| Crystal | Symmetry | System | Method | Remark | Result |
|---|---|---|---|---|---|
| zirconium oxide sulfide | P2₁3 | (111) face, terminated by 3 O, with Zr beneath, from the bulk band edges | DFT (r2SCAN) | - | ionization energy 6.3 eV |
| ordered ZnSn₀.₅Si₀.₅P₂ | I4̄ | V(Sn) center | hybrid DFT (HSE06) | further charges may be stable | transition level above valence band (-3/-4) 1.87 eV; transition level below conduction band (-3/-4) 0.08 eV |
| L12-ordered Mn₃Ir | - | (111) face, Mn₃Ir-terminated, with Mn₃Ir beneath | DFT (r2SCAN) | - | tensile surface stress averaged over directions 1.1 N/m |
| alpha-aluminium oxide | - | Hᵢ–Si(Al) complex | PBE0 | - | binding energy (positive if they attract) (Si_Al(+1) + H_i(+1) → Si_Al–H_i(+2)) -0.37 eV; binding energy (positive if they attract) (Si_Al(+1) + H_i(-1) → Si_Al–H_i(0)) 0.54 eV |